Simulation summary

The reaction [C5H13O2Si]* + Mo(CO)6 → [C5H13O2Si]Mo(CO)5* + CO at a full inhibitor layer of trimethoxy(propyl)silane (bound by Si(nPr)(OMe)3 → SiC5H13O2* + CH2O* + ½ H2; 2.0 per nm²) on clean Mo(110) surface (supercell area 1.54 nm², p_gas = 10 Pa) was studied in transition-state theory on r2SCAN+rVV10 (remark: not checked against measurements; from a constrained structure, not a true saddle; the top may be a constrained point on the way into the layer; with estimated vibrations), where its log10 of the net rate per site in s⁻¹, ignoring competing reactions (150 °C) equals -5.1 and its log10 of the net rate per site in s⁻¹, ignoring competing reactions (250 °C) equals -4.9.

Within r2SCAN+rVV10, the reaction [C8H18O3P]* + Mo(CO)6 → [C8H18O3P]Mo(CO)5* + CO at a full inhibitor layer of octylphosphonic acid (bound by OctPO3H2 + OH* → PC8H18O3* + H2O; 4.1 per nm²) on amorphous SiO2 with 4.1 OH per nm² (1.45 nm² cell) (remark: one patch of a glass that a learned potential made; the slab has a lower form) is found to have a reacting Mo-O distance at the transition state of 2.76 Å and a reacting Mo-C distance at the transition state of 3.20 Å.

The reaction Ta(NtBu)(NMe2)3 → Ta(NtBu)(NMe2)2* + NMe2* (Ta(NtBu)(NMe2)3 = (tert-butylimido)tris(dimethylamido)tantalum) at a full inhibitor layer of aniline (bound by aniline → C6H6N* + ½ H2; 2.7 per nm²), less one molecule per cell, on clean W(110) surface (cell footprint 1.48 nm²) was studied in r2SCAN+rVV10, where its reacting Ta-N distance at the transition state equals 2.89 Å and its reacting N-W distance at the transition state equals 2.12 Å.

Within optB88-vdW//r2SCAN+rVV10, the reaction AlH3(NMe3) → AlH2(NMe3)* + H* (AlH3(NMe3) = trihydrido(trimethylamine)aluminium) at a full inhibitor layer of butanethiol (bound by BuSH → C4H9S* + ½ H2; 5.7 per nm²) on clean Ru(0001) surface (cell footprint 1.57 nm²) (remark: not checked against measurements; other bonds change too; the inhibitors move aside, over an unknown barrier) is found to have a reaction energy (from the separated reactants to the adsorbed products) of 0.23 eV.

The reaction Ru(EtCp)2 → C14H17Ru* + H* (by C-H scission; Ru(EtCp)2 = bis(ethylcyclopentadienyl)ruthenium) at a full inhibitor layer of isopropanol (bound by iPrOH → C3H7O* + ½ H2; 3.4 per nm²) on clean Cu(111) surface (supercell area 1.48 nm², p_gas = 10 Pa) was studied in transition-state theory on rev-vdW-DF2//r2SCAN+rVV10 (remark: not checked against measurements; the inhibitors move aside, over an unknown barrier; with estimated vibrations), where its Arrhenius activation energy of the reaction from the adsorbed state (250 °C) equals 1.95 eV, its log10 of the rate constant of the reaction from the adsorbed state in s⁻¹ (250 °C) equals -4.9, its log10 of the reverse rate constant in s⁻¹ (250 °C) equals 7.5 and its log10 of the reaction probability per collision (250 °C) equals -18.9.

Within transition-state theory on ωB97M-V//r2SCAN+rVV10, the reaction MoH(C5H5)2* + H2 → MoH2(C5H5)* + CpH on amorphous HfO2 surface with an OH density of 6.7 nm⁻² and chemisorbed O-MoH(C5H5)2* formed when MoCp2H2 reacts at O-H* and releases H2 (supercell area 1.19 nm², p_gas = 10 Pa) (remark: not checked against measurements; a lower path may exist; one patch of a glass that a learned potential made; the reference surface relaxed to a lower form; with estimated vibrations) is found to have a log10 of the net rate per site in s⁻¹, ignoring competing reactions (150 °C) of -20.1, a log10 of the net rate per site in s⁻¹, ignoring competing reactions (250 °C) of -15.5, a log10 of the net rate per site in s⁻¹, ignoring competing reactions (350 °C) of -12.3 and a log10 of the net rate per site in s⁻¹, ignoring competing reactions (450 °C) of -10.0.

The reaction [C9H21NO3Si]H* + Hf(NMe2)4 → [C9H21NO3Si]Hf(NMe2)3* + HNMe2 (Hf(NMe2)4 = tetrakis(dimethylamido)hafnium) at a full inhibitor layer of (3-aminopropyl)triethoxysilane (bound by APTES → SiC9H22NO3* + H*; 1.7 per nm²), less one molecule per cell, on amorphous Si3N4 with surface densities of 4.3 NH2 and 4.3 NH per nm² (supercell area 1.16 nm², p_gas = 10 Pa) was studied in transition-state theory on r2SCAN+rVV10 (remark: not checked against measurements; its edge-sharing tetrahedra may be unusually reactive; one patch of a glass that a learned potential made; the slab has a lower form; with estimated vibrations), where its log10 of the net rate per site in s⁻¹, ignoring competing reactions (150 °C) equals -14.8, its log10 of the net rate per site in s⁻¹, ignoring competing reactions (250 °C) equals -13.5 and its log10 of the net rate per site in s⁻¹, ignoring competing reactions (350 °C) equals -12.6.

Within rev-vdW-DF2//r2SCAN+rVV10, Mo(CO)6 adsorbed on a full inhibitor layer of trimethoxy(propyl)silane (bound by Si(nPr)(OMe)3 → SiC5H13O2* + CH3O*; 1.7 per nm²), less one molecule per cell, on pristine (100) surface of TiN (cell footprint 1.78 nm²) (remark: not checked against measurements; the adsorbed precursor has a lower state, perhaps behind a barrier) is found to have a molecular adsorption energy (negative if bound) of -0.81 eV.

The reaction MoOF3* + H2 → MoHF3(OH)* on amorphous Al2O3 with 7.2 OH per nm², carrying the product of O-H* + MoOF4 → O-MoOF3* + HF (1.11 nm² cell) was studied in rev-vdW-DF2//r2SCAN+rVV10 (remark: not checked against measurements; one patch of a glass that a learned potential made; the slab has a lower form), where its reaction energy (from the separated reactants to the adsorbed products) equals 1.03 eV.

The reaction Si-H* + Ru(dmbd)(CO)3 → Si-Ru(CO)3(dmbd·H)* (Ru(dmbd)(CO)3 = tricarbonyl(2,3-dimethylbutadiene)ruthenium) on H-passivated Si(110) with a single H bonded to every outermost Si atom (supercell area 1.25 nm², p_gas = 10 Pa) was studied in transition-state theory on HSE06-D3(BJ)//r2SCAN+rVV10 (remark: r2SCAN+rVV10 missed its lab check on sticking probabilities; with estimated vibrations), where its log10 of the rate constant of the reaction from the adsorbed state in s⁻¹ (250 °C) equals 0.8.

The reaction O-H* + RuO4 → O-RuO3(OH)* on a-InGaZnO4 with a surface OH coverage of 6.9 per nm² (supercell area 1.16 nm², p_gas = 10 Pa) was studied in transition-state theory on HSE06-D3(BJ)//r2SCAN+rVV10 (remark: r2SCAN+rVV10 missed its lab check on sticking probabilities; its electronic state is in doubt; one patch of a glass that a learned potential made; the slab has a lower form; with estimated vibrations), where its log10 of the rate constant of the reaction from the adsorbed state in s⁻¹ (250 °C) equals -1.7.